First-principles data

DFT-r2SCAN run on MgCu2SiS4 (No. 31), (010) biaxial strain, ε = -3.6% (remark: without LO-TO splitting) finished: maximum zone-center phonon frequency (no LO-TO splitting) = 539 cm⁻¹
DFT-PBEsol run on BaSrSbF (No. 129) (remark: without LO-TO splitting) finished: maximum zone-center phonon frequency (no LO-TO splitting) = 209 cm⁻¹